Calculated properties

CaSrHf2O6 (Amm2) was studied in HSE06@PBE, where its calculated lowest direct band-gap energy E$_{dir}$ equals 5.726 eV.
zinc-blende CdSe (F-43m) was studied in PBEsol, where its calculated lowest direct band-gap energy E$_{dir}$ equals 0.445 eV. Experiment gives CdSe (F-43m) a band gap of 1.7 eV (sphalerite, 300 K, direct).
Within optB86b-vdW, trigonal ordered WS$_{0.75}$Se$_{1.25}$ (#156) (under biaxial strain of -2% in the (0001) plane) is found to have a calculated lowest direct band-gap energy E$_{dir}$ of 1.388 eV.
monoclinic Cd$_{3}$In$_{2}$SiO$_{8}$ (#8) (under biaxial strain of +2% in the (100) plane) was studied in PBE, where its calculated lowest direct band-gap energy E$_{dir}$ equals 0.684 eV.
rhombohedral BiScO$_{3}$ (#161) (under biaxial strain of -0.5% in the (0001) plane) was studied in HSE06, where its calculated lowest direct band-gap energy E$_{dir}$ equals 4.331 eV.
hexagonal LiNbO$_{2}$ (#194) (under biaxial strain of +2% in the (0001) plane) was studied in GW (G₀W₀@PBEsol), where its calculated lowest direct band-gap energy E$_{dir}$ equals 2.278 eV.
Within GW (G₀W₀@LDA), orthorhombic PbTiO$_{3}$ (#38) is found to have a calculated lowest direct band-gap energy E$_{dir}$ of 3.759 eV.
Within LDA, orthorhombic CsO (#71) (under 4 GPa) is found to have a calculated lowest direct band-gap energy E$_{dir}$ of 2.056 eV.
Within GW (G₀W₀@PBE), GeSiO4 (Cmmm) (-1% uniaxial strain along [100]) is found to have a calculated lowest direct band-gap energy E$_{dir}$ of 5.617 eV.
A sheet of MoO$_{3}$ was studied in HSE06@PBE, where its calculated lowest direct band-gap energy E$_{dir}$ equals 4.162 eV.
Within SCAN, LaAsIn2O6 (P-3m1) is found to have a calculated lowest direct band-gap energy E$_{dir}$ of 2.550 eV.
Within GW (G₀W₀@PBEsol), trigonal CdZn$_{2}$S$_{3}$ (#156) (+2.4% biaxial strain parallel to (0001), zero out-of-plane strain) is found to have a calculated lowest direct band-gap energy E$_{dir}$ of 2.069 eV.
Within r²SCAN+rVV10, matlockite-type SrFCl (P4/nmm) is found to have a calculated lowest direct band-gap energy E$_{dir}$ of 6.469 eV.
Within revTPSS, trigonal ordered WSe$_{0.25}$Te$_{1.75}$ (#156) (-3% uniaxial strain parallel to [1$\bar{1}$00]) is found to have a calculated lowest direct band-gap energy E$_{dir}$ of 0.763 eV.
trigonal In$_{3}$GaSe$_{3}$S (#156) (under biaxial strain of +1.5% in the (0001) plane) was studied in PBE+D3(BJ), where its calculated lowest direct band-gap energy E$_{dir}$ equals 0.192 eV.
TlCuO (Cmcm) (on the lattice of CsCuO) was studied in PBEsol, where its calculated lowest direct band-gap energy E$_{dir}$ equals 0.840 eV.